[B2GP-PLYP-D3(BJ)//ωB97X-D3(BJ)] gaseous RuCp, name: (cyclopentadienyl)ruthenium: quartet-state electronic energy with respect to the doublet state = 0.43 eV